Simulation summary

| compound | case | functional | remark | magnitude of the electrostatic potential step across a lone α-In2Se3-type In2Te3 layer on this lattice [V] |
|---|---|---|---|---|
| bilayer of α-In2Se3-type In2Te3 (fourfold side up) on α-In2Se3-type In2Te3 (fourfold side down) sliding from AbBcA BcAaB to AbBcA CaBbC stacking | sites labeled bottom to top, uppercase for anions and lowercase for cations | r²SCAN+rVV10 | not checked against measurements | 1.005 |